{"formula": "Mn3As", "sg": "I-4", "xc": "r²SCAN", "net magnetization [Bohr magnetons per atom]": 0.00}